When tetragonal Ti-Cr-Al compound Ti4CrAl3 (space group P4/mmm) is calculated with r2SCAN meta-GGA, the Curie transition temperature is 350 K and the magnon bandwidth W is 416 meV.
We ran r2SCAN meta-GGA on the 197Au Mössbauer spectrum of rhombohedral Y-Ag-Au-Al compound Y4Ag2AuAl (space group R-3m) and found that its gold quadrupole splitting Δ is 0.50 mm/s, its Au-site V_zz is 4.73 ×10²¹ V/m² and its Au-site field-gradient asymmetry parameter is 0.00.
When niobium at the zirconium position in orthorhombic Ca2ZrO4 (calcium zirconium oxide) (space group Pbam) (under the most favorable growth conditions for the defect) is calculated with r²SCAN with HSE06 band edges, the formation energy at the VBM for charge state +1 is -3.53 eV, the formation energy at the VBM for charge state 0 is 0.56 eV and the formation energy at the VBM for charge state -1 is 5.54 eV.
When tetragonal Ba-Rh-Au-Sn compound Ba2Rh3AuSn4 (space group P-4m2) is calculated with r2SCAN meta-GGA, the Au-site V_zz is 14.2 ×10²¹ V/m² and the Au-site field-gradient asymmetry parameter is 0.00.
We ran r2SCAN meta-GGA on Co7Ni9 (space group Pm-3m) and found that its bulk modulus B_0 is 196 GPa.
We ran r²SCAN shifted to the HSE06 gap on orthorhombic Cs3Rh2O4 (cesium rhodium oxide) (space group Cmcm) and found that its optical constant n at 589 nm is 1.93.
We ran r2SCAN meta-GGA on orthorhombic V-W-Ni-Ir compound VWNiIr (space group Pmmm) and found that its magnitude of the Ir quadrupole coupling constant is 233 MHz and its highest Ir NQR frequency is 123 MHz.
When monoclinic AlPO4 (aluminium phosphate) (space group P21) is calculated with r2SCAN meta-GGA (remark: signs depend on the cell's orientation), the r43^el is 0.03 pm/V and the r41^el is 0.08 pm/V.